DFT results

When calcite-type scandium borate is calculated with r2SCAN meta-GGA, the polycrystalline shear modulus in the Voigt-Reuss-Hill approximation is 86.05 GPa, the Young's modulus E in the Hill approximation is 222.0 GPa, the elastic constant C$_{11}$ is 350.9 GPa, the elastic constant C$_{12}$ is 135.5 GPa, the elastic constant C$_{13}$ is 113.4 GPa and the elastic constant C$_{33}$ is 213.1 GPa.
When SnCs$_2$Cl$_4$I$_2$ (space group No. 139) is calculated with PET-OMAD-S (machine-learned potential), the polycrystalline shear modulus in the Voigt-Reuss-Hill approximation is 5.68 GPa, the Young's modulus E in the Hill approximation is 14.35 GPa, the elastic constant C$_{11}$ is 19.31 GPa, the elastic constant C$_{12}$ is 6.02 GPa, the elastic constant C$_{13}$ is 7.48 GPa and the elastic constant C$_{33}$ is 12.26 GPa.
We ran MACE-MPA-0 (machine-learned potential) on In2GaAlSb3As (space group P1, no. 1) and found that its polycrystalline shear modulus in the Voigt-Reuss-Hill approximation is 21.77 GPa, its Young's modulus E in the Hill approximation is 56.50 GPa, its ω$_{max}$(Γ) of the simulation cell is 309.1 cm^-1, its excess enthalpy over a mechanical mixture of Cm In$_3$AlSb$_3$As and Cm Ga$_3$AlSb$_3$As is 1.454 meV atom⁻¹, its ν$_{VRH}$ is 0.298 and its Vickers hardness H$_V$ from an empirical formula is 3.287 GPa.
We ran PET-OMAD-S (machine-learned potential) on AgWZr (space group No. 129) and found that its polycrystalline shear modulus in the Voigt-Reuss-Hill approximation is 48.72 GPa, its Young's modulus E in the Hill approximation is 131.7 GPa, its elastic constant C$_{11}$ is 227.2 GPa, its elastic constant C$_{12}$ is 126.2 GPa, its elastic constant C$_{13}$ is 135.8 GPa and its elastic constant C$_{33}$ is 141.7 GPa.
When CuAgZr$_4$ (space group No. 123) is calculated with MACE-MPA-0 (machine-learned potential), the polycrystalline shear modulus in the Voigt-Reuss-Hill approximation is 38.23 GPa, the Young's modulus E in the Hill approximation is 102.2 GPa, the elastic constant C$_{11}$ is 157.9 GPa, the elastic constant C$_{12}$ is 63.23 GPa, the elastic constant C$_{13}$ is 93.84 GPa and the elastic constant C$_{33}$ is 120.8 GPa.
We ran PET-MAD-S 1.6 (machine-learned potential) on Cu$_3$Li (space group No. 25) and found that its polycrystalline shear modulus in the Voigt-Reuss-Hill approximation is 39.29 GPa, its Young's modulus E in the Hill approximation is 104.0 GPa, its ν$_{VRH}$ is 0.324, its polycrystalline longitudinal sound velocity is 4.619 km/s, its transverse sound velocity v$_t$ of the polycrystalline aggregate is 2.358 km/s and its θ$_D$ from elastic constants is 347.4 K.
When CuNaS (space group No. 187) is calculated with DFT-LDA, the polycrystalline shear modulus in the Voigt-Reuss-Hill approximation is 28.19 GPa, the Young's modulus E in the Hill approximation is 73.08 GPa, the elastic constant C$_{11}$ is 168.8 GPa, the elastic constant C$_{12}$ is 82.88 GPa and the elastic constant C$_{13}$ is 17.03 GPa.
We ran PET-OMat-S (machine-learned potential) on LiNaSe (space group No. 129) and found that its polycrystalline shear modulus in the Voigt-Reuss-Hill approximation is 19.96 GPa, its Young's modulus E in the Hill approximation is 48.70 GPa, its elastic constant C$_{11}$ is 61.70 GPa, its elastic constant C$_{12}$ is 5.77 GPa, its elastic constant C$_{13}$ is 18.34 GPa and its elastic constant C$_{33}$ is 52.43 GPa.
We ran PET-OMAD-S (machine-learned potential) on GeSi2 (space group C2/m) and found that its polycrystalline shear modulus in the Voigt-Reuss-Hill approximation is 46.75 GPa, its Young's modulus E in the Hill approximation is 117.5 GPa, its ν$_{VRH}$ is 0.257, its Vickers hardness H$_V$ from an empirical formula is 7.060 GPa, its polycrystalline longitudinal sound velocity is 6.455 km/s and its transverse sound velocity v$_t$ of the polycrystalline aggregate is 3.694 km/s.
We ran PET-OMAD-S (machine-learned potential) on PdB (space group No. 164) and found that its polycrystalline shear modulus in the Voigt-Reuss-Hill approximation is 77.27 GPa, its Young's modulus E in the Hill approximation is 202.7 GPa, its elastic constant C$_{11}$ is 307.4 GPa, its elastic constant C$_{12}$ is 88.04 GPa, its elastic constant C$_{13}$ is 145.1 GPa and its elastic constant C$_{33}$ is 243.3 GPa.
We ran SG4 on SnPb3Te4 (space group Pm-3m) and found that its polycrystalline shear modulus in the Voigt-Reuss-Hill approximation is 28.06 GPa, its Young's modulus E in the Hill approximation is 70.17 GPa, its ω$_{max}$(Γ) of the simulation cell is 89.61 cm^-1, its excess enthalpy over a mechanical mixture of Fm$\bar{3}$m PbTe and Fm$\bar{3}$m SnTe is 5.996 meV atom⁻¹, its ν$_{VRH}$ is 0.250 and its polycrystalline longitudinal sound velocity is 3.246 km/s.
We ran DFT (PBEsol) on elpasolite Cs2KAlF6 (space group Fm-3m) and found that its polycrystalline shear modulus in the Voigt-Reuss-Hill approximation is 20.40 GPa, its Young's modulus E in the Hill approximation is 52.49 GPa, its elastic constant C$_{11}$ is 74.62 GPa, its elastic constant C$_{12}$ is 24.08 GPa and its elastic constant C$_{44}$ is 17.68 GPa.
When KRb3N4F2 (space group Cm) is calculated with PET-MAD-S 1.6 (machine-learned potential), the polycrystalline shear modulus in the Voigt-Reuss-Hill approximation is 11.17 GPa, the Young's modulus E in the Hill approximation is 28.86 GPa, the ω$_{max}$(Γ) of the simulation cell is 1946 cm^-1, the excess enthalpy over a mechanical mixture of C2/m K$_2$N$_2$F and C2/m Rb$_2$N$_2$F is 3.09 meV atom⁻¹, the ν$_{VRH}$ is 0.292 and the polycrystalline longitudinal sound velocity is 3.485 km/s.
We ran PET-OMat-S (machine-learned potential) on SnNiPtSc (space group No. 216) and found that its polycrystalline shear modulus in the Voigt-Reuss-Hill approximation is 20.25 GPa, its Young's modulus E in the Hill approximation is 57.81 GPa, its elastic constant C$_{11}$ is 138.3 GPa, its elastic constant C$_{12}$ is 130.5 GPa, its elastic constant C$_{44}$ is 50.21 GPa and its ν$_{VRH}$ is 0.428.
When Zn$_2$Mg$_3$Au (space group No. 38) is calculated with PET-OMat-S (machine-learned potential), the polycrystalline shear modulus in the Voigt-Reuss-Hill approximation is 26.64 GPa, the Young's modulus E in the Hill approximation is 69.58 GPa, the ν$_{VRH}$ is 0.306, the polycrystalline longitudinal sound velocity is 3.904 km/s, the transverse sound velocity v$_t$ of the polycrystalline aggregate is 2.064 km/s and the θ$_D$ from elastic constants is 263.4 K.
We ran PET-OMAD-S (machine-learned potential) on V3MoRu2 (space group P4/mmm) and found that its polycrystalline shear modulus in the Voigt-Reuss-Hill approximation is 91.38 GPa, its Young's modulus E in the Hill approximation is 243.3 GPa, its elastic constant C$_{11}$ is 363.2 GPa, its elastic constant C$_{12}$ is 185.7 GPa, its elastic constant C$_{13}$ is 169.2 GPa and its elastic constant C$_{33}$ is 387.6 GPa.